Computed values

At the PBEsol level, the band of the scissor of NH2 bonded to Ge (one mode per cell) at the reacting site after the step NH3(g) → NH2* + H* (at the two atoms of one dimer (bare Ge and bare Ge)) on Si(001)-(2×1) surface terminated with hydrogen except at the reaction site (A<sub>cell</sub> = 2.4 nm²) (remark: the product may have lower forms) shows a harm. freq. of 1484 cm⁻¹.
According to rev-vdW-DF2, the band of the bend of OH bonded to Si (the lower in wavenumber of 2 such; one mode per cell) at the reacting site after the step O-H* + O-SiMe2(NMe2)* → (O)2SiMe2* + HNMe2 (earlier: SiMe2(NMe2)2 binds at O-H and loses NMe2 as HNMe2) on a-SiO<sub>2</sub> surface at a coverage of 4.1 OH/nm² (A<sub>cell</sub> = 1.5 nm²) (remark: such values missed their lab check in r2SCAN+rVV10; one small patch, and a learned potential made the glass; the product may have lower forms) has a harm. freq. of 830 cm⁻¹.